First-principles data

1. ZrNiP (space group Pnma): r²SCAN computed band gap 0.00 eV
2. B27-TiB, (001) face: r²SCAN surface energy per unit area 3.05 J/m^2
3. PbCdF6 (space group R-3), (01-12) face: r²SCAN CO adsorption energy E_ads from the exchange-correlation functional used in this trial -0.39 eV
4. 10^17 cm⁻³ Be-doped GaP from growth at 900 °C and anion share 0: our DFT code (r2SCAN) base-10 logarithm of the hole concentration per cm³ 16.98, acceptor depth 0.0392 eV, common logarithm of the solubility per cubic centimeter 19.40, dopant supersaturation -0.982 eV
5. LuSnSbO6 (space group Pna21): r²SCAN ΔE_f -2.35 eV per atom
6. Li4Sc5Po6Te4 (space group P-3m1), (0001) face: r2SCAN+rVV10 surface energy per unit area 0.17 J/m^2
7. Hf3Mo2C4 (space group C2/m): r²SCAN decomposition energy ΔE_d (compound minus competing phases) 49 meV atom⁻¹, N(E_F) 0.40 per eV per atom
8. B2 OsAl, (111) face: r²SCAN WF 4.91 eV
9. Ca2ZnSi2O7 (space group P-42_1m): r²SCAN crystal density 3.42 g/cm³, decomposition energy ΔE_d (compound minus competing phases) 8 meV atom⁻¹, cohesion energy 5.90 eV per atom [measured: density = 3.357 g/cm³ (hardystonite, X-ray)]
10. Al2O3: α-Al2O3 with 1 C and 1 H added, and 1 Al and 2 O removed, in charge state +2, structure 1e9778: our DFT code (PBEsol) energy relative to the initial configuration 0.28 eV
11. Co2AlSi2 (space group P-3m1): BEEF-vdW cell volume per atom 12.4 Å^3/atom
12. MOS stack (gate TaC, dielectric 2.5 nm HfO2, IL 0.5 nm SiO2) with 2 Mo and 2 Ru at the contact plane and 3 N at the O plane: VASP (PBE) V_th 0.0529 V, log10 gate leakage -4.70 A/cm², metal gate EWF 4.26 eV
13. AcCuTe2 (space group P2_1/c): r²SCAN magnetic moment per atom 0.00 μB per atom
14. Sr2SiSe4 (space group P2_1): HSE computed smallest valence-to-conduction band separation at the same k-point 3.36 eV
15. YTi6Rh3 (space group P4/nmm): r²SCAN crystal density 6.63 g/cm³, decomposition energy ΔE_d (compound minus competing phases) 24 meV atom⁻¹, cohesion energy 5.43 eV per atom, N(E_F) 0.72 per eV per atom
16. Tl2Tc3Se6 (space group C2/c): r²SCAN cell volume per atom 24.4 Å^3/atom